formula & symmetry & system & method & result \\
\hline
Sr2Ag2AsPO8 & Amm2 & +2% uniaxial strain along [010], other dimensions held & r2SCAN meta-GGA & energy difference ΔE with respect to the unstrained lattice 2.408 meV atom⁻¹; uniaxial stress (+ tensile, − compressive) 2.589 GPa \\
AsBeCs2PRb2 & R3m, no. 160 & under biaxial strain of +2.25% in the (0001) plane & r²SCAN+D3(BJ)-ATM & energy difference ΔE with respect to the unstrained lattice 4.048 meV atom⁻¹; mean in-plane stress σ_∥ (positive = tensile) 0.706 GPa \\
Ge7Si4Sn & P1, no. 1 & under biaxial strain of -1.6% in the (001) plane & MACE-MPA-0 (machine-learned potential) & energy difference ΔE with respect to the unstrained lattice 5.818 meV atom⁻¹; mean in-plane stress σ_∥ (positive = tensile) -2.569 GPa \\
HfO2 (hafnium dioxide) & Pca2_1, no. 29 & under biaxial strain of -3% in the (001) plane & r2SCAN meta-GGA & energy difference ΔE with respect to the unstrained lattice 32.32 meV atom⁻¹; mean in-plane stress σ_∥ (positive = tensile) -16.15 GPa \\